Calculated properties

Q: What does LAK + Boltzmann transport with a constant mean free path give for cubic ZrB12 (Fm-3m) (cell and coordinates from the r²SCAN meta-GGA) (remark: the same calculation in r2SCAN missed its lab check)?
A: The Hall carrier concentration nH at 295 K (from the magnitude of the mean RH) is 2.72 ×10²² cm⁻³ and the Hall mobility per nm of mean free path at 295 K is 1.74 cm²/Vs.

Task: estimate the PBEsol + Boltzmann transport with a constant mean free path result for NbTe4 (P4/mcc) (r2SCAN structure) (remark: the same calculation in r2SCAN missed its lab check; without dispersion, so weakly bound layers or chains may lie too far apart; so anisotropic that a polycrystal's value can lie far from the mean).
Answer: Hall carrier concentration nH at 295 K (from the magnitude of the mean RH) 0.375 ×10²² cm⁻³ and Hall mobility per nm of mean free path at 295 K 3.90 cm²/Vs

Task: estimate the r2SCAN + Boltzmann transport with a constant mean free path result for Hf2In5 (P4/mbm) (r2SCAN structure) (remark: this method missed its lab check; so anisotropic that a polycrystal's value can lie far from the mean).
Answer: Hall carrier concentration nH at 295 K (from the magnitude of the mean RH) 0.929 ×10²² cm⁻³ and Hall mobility per nm of mean free path at 295 K 3.12 cm²/Vs

Task: estimate the r2SCAN+SOC + Boltzmann transport with a constant mean free path result for LuNi4Sn (F-43m) (r2SCAN structure) (remark: the same calculation in r2SCAN missed its lab check).
Answer: Hall carrier concentration nH at 295 K (from the magnitude of the mean RH) 7.52 ×10²² cm⁻³ and Hall mobility per nm of mean free path at 295 K 0.521 cm²/Vs

Task: estimate the HSE06 + Boltzmann transport with a constant mean free path result for rhombohedral Hg (R-3m) (cell and coordinates from the r²SCAN meta-GGA) (remark: the same calculation in r2SCAN missed its lab check; the lattice has imaginary phonons at 295 K in one or more functionals).
Answer: Hall carrier concentration nH at 295 K (from the magnitude of the mean RH) 6.97 ×10²² cm⁻³ and Hall mobility per nm of mean free path at 295 K 0.762 cm²/Vs

Task: estimate the PBEsol + Boltzmann transport with a constant mean free path result for AuCu3-type In3Sc (cell and coordinates from the r²SCAN meta-GGA) (remark: the same calculation in r2SCAN missed its lab check).
Answer: Hall carrier concentration nH at 295 K (from the magnitude of the mean RH) 6.11 ×10²² cm⁻³ and Hall mobility per nm of mean free path at 295 K 0.941 cm²/Vs

Task: estimate the HSE06 + Boltzmann transport with a constant mean free path result for tetragonal Cr2B (I4/mcm) (cell and coordinates from the r²SCAN meta-GGA) (remark: the same calculation in r2SCAN missed its lab check; the lattice has imaginary phonons at 295 K in one or more functionals; so anisotropic that a polycrystal's value can lie far from the mean).
Answer: Hall carrier concentration nH at 295 K (from the magnitude of the mean RH) 1.73 ×10²² cm⁻³ and Hall mobility per nm of mean free path at 295 K 3.12 cm²/Vs

Q: What does r2SCAN+SOC + Boltzmann transport with a constant mean free path give for TaH2 (Fm-3m) (r2SCAN structure) (remark: the same calculation in r2SCAN missed its lab check)?
A: The Hall carrier concentration nH at 295 K (from the magnitude of the mean RH) is 3.69 ×10²² cm⁻³ and the Hall mobility per nm of mean free path at 295 K is 2.25 cm²/Vs.

Q: What does LAK + Boltzmann transport with a constant mean free path give for hexagonal PtLuP (P-6m2) (cell and coordinates from the r²SCAN meta-GGA) (remark: the same calculation in r2SCAN missed its lab check; the lattice has imaginary phonons at 295 K in one or more functionals)?
A: The Hall carrier concentration nH at 295 K (from the magnitude of the mean RH) is 1.88 ×10²² cm⁻³ and the Hall mobility per nm of mean free path at 295 K is 1.95 cm²/Vs.

Q: What does PBEsol + Boltzmann transport with a constant mean free path give for tetragonal InRuSc2 (P4/mmm) (cell and coordinates from the r²SCAN meta-GGA) (remark: the same calculation in r2SCAN missed its lab check)?
A: The Hall carrier concentration nH at 295 K (from the magnitude of the mean RH) is 1.24 ×10²² cm⁻³ and the Hall mobility per nm of mean free path at 295 K is 2.88 cm²/Vs.

Task: estimate the r2SCAN + Boltzmann transport with a constant mean free path result for tetragonal Ru2LuSi2 (I4/mmm) (cell and coordinates from the r²SCAN meta-GGA) (remark: this method missed its lab check).
Answer: Hall carrier concentration nH at 295 K (from the magnitude of the mean RH) 3.98 ×10²² cm⁻³ and Hall mobility per nm of mean free path at 295 K 1.20 cm²/Vs

Task: estimate the LAK + Boltzmann transport with a constant mean free path result for orthorhombic Ni2BaP4 (Immm) (r²SCAN geometry, a < b < c setting) (remark: the same calculation in r2SCAN missed its lab check).
Answer: Hall carrier concentration nH at 295 K (from the magnitude of the mean RH) 1.30 ×10²² cm⁻³ and Hall mobility per nm of mean free path at 295 K 1.99 cm²/Vs

Task: estimate the r2SCAN+SOC + Boltzmann transport with a constant mean free path result for hexagonal Al2Ag3La (P6/mmm) (cell and coordinates from the r²SCAN meta-GGA) (remark: the same calculation in r2SCAN missed its lab check).
Answer: Hall carrier concentration nH at 295 K (from the magnitude of the mean RH) 3.04 ×10²² cm⁻³ and Hall mobility per nm of mean free path at 295 K 1.41 cm²/Vs

Task: estimate the HSE06 + Boltzmann transport with a constant mean free path result for tetragonal Pt2LaGe2 (cell and coordinates from the r²SCAN meta-GGA) (remark: the same calculation in r2SCAN missed its lab check; so anisotropic that a polycrystal's value can lie far from the mean).
Answer: Hall carrier concentration nH at 295 K (from the magnitude of the mean RH) 4.59 ×10²² cm⁻³ and Hall mobility per nm of mean free path at 295 K 0.923 cm²/Vs

Task: estimate the HSE06 + Boltzmann transport with a constant mean free path result for monoclinic Rh3Te4 (C2/m) (r2SCAN-optimized geometry with lattice parameters b < c < a) (remark: the same calculation in r2SCAN missed its lab check).
Answer: Hall carrier concentration nH at 295 K (from the magnitude of the mean RH) 1.97 ×10²² cm⁻³ and Hall mobility per nm of mean free path at 295 K 1.42 cm²/Vs

Task: estimate the r2SCAN+SOC + Boltzmann transport with a constant mean free path result for orthorhombic Pt3Nb (Pmmn) (r2SCAN-optimized geometry with lattice parameters a < c < b) (remark: the same calculation in r2SCAN missed its lab check; so anisotropic that a polycrystal's value can lie far from the mean).
Answer: Hall carrier concentration nH at 295 K (from the magnitude of the mean RH) 1.95 ×10²² cm⁻³ and Hall mobility per nm of mean free path at 295 K 1.90 cm²/Vs

Q: What does r2SCAN+SOC + Boltzmann transport with a constant mean free path give for HfCo6Ge6 (P6/mmm) (r2SCAN structure) (remark: the same calculation in r2SCAN missed its lab check; so anisotropic that a polycrystal's value can lie far from the mean)?
A: The Hall carrier concentration nH at 295 K (from the magnitude of the mean RH) is 3.12 ×10²² cm⁻³ and the Hall mobility per nm of mean free path at 295 K is 1.24 cm²/Vs.

Task: estimate the HSE06 + Boltzmann transport with a constant mean free path result for monoclinic BiPd (P21/c) (r2SCAN-optimized geometry with lattice parameters a < c < b) (remark: the same calculation in r2SCAN missed its lab check).
Answer: Hall carrier concentration nH at 295 K (from the magnitude of the mean RH) 23.7 ×10²² cm⁻³ and Hall mobility per nm of mean free path at 295 K 0.179 cm²/Vs

Q: What does r2SCAN + Boltzmann transport with a constant mean free path give for body-centered cubic Na (cell and coordinates from the r²SCAN meta-GGA) (remark: this method missed its lab check)?
A: The Hall carrier concentration nH at 295 K (from the magnitude of the mean RH) is 2.66 ×10²² cm⁻³ and the Hall mobility per nm of mean free path at 295 K is 1.65 cm²/Vs.

Q: What does PBEsol + Boltzmann transport with a constant mean free path give for AlB2-type HfB2 (cell and coordinates from the r²SCAN meta-GGA) (remark: the same calculation in r2SCAN missed its lab check)?
A: The Hall carrier concentration nH at 295 K (from the magnitude of the mean RH) is 0.408 ×10²² cm⁻³ and the Hall mobility per nm of mean free path at 295 K is 6.93 cm²/Vs.

Q: What does PBEsol + Boltzmann transport with a constant mean free path give for cubic HfB12 (Fm-3m) (cell and coordinates from the r²SCAN meta-GGA) (remark: the same calculation in r2SCAN missed its lab check)?
A: The Hall carrier concentration nH at 295 K (from the magnitude of the mean RH) is 2.73 ×10²² cm⁻³ and the Hall mobility per nm of mean free path at 295 K is 1.76 cm²/Vs.

Task: estimate the r2SCAN + Boltzmann transport with a constant mean free path result for orthorhombic TlNa2 (C2221) (r2SCAN-optimized geometry with lattice parameters a < c < b) (remark: this method missed its lab check; its Fermi surface is small, so slight doping could change this greatly).
Answer: Hall carrier concentration nH at 295 K (from the magnitude of the mean RH) 0.0791 ×10²² cm⁻³ and Hall mobility per nm of mean free path at 295 K 4.88 cm²/Vs

Task: estimate the r2SCAN + Boltzmann transport with a constant mean free path result for orthorhombic InNi2La2 (Pbam) (r²SCAN meta-GGA geometry, axes labelled b, a, c from longest to shortest) (remark: this method missed its lab check; so anisotropic that a polycrystal's value can lie far from the mean).
Answer: Hall carrier concentration nH at 295 K (from the magnitude of the mean RH) 1.79 ×10²² cm⁻³ and Hall mobility per nm of mean free path at 295 K 1.62 cm²/Vs

Task: estimate the HSE06 + Boltzmann transport with a constant mean free path result for MoAl5 (P6322) (r2SCAN structure) (remark: the same calculation in r2SCAN missed its lab check).
Answer: Hall carrier concentration nH at 295 K (from the magnitude of the mean RH) 2.59 ×10²² cm⁻³ and Hall mobility per nm of mean free path at 295 K 0.926 cm²/Vs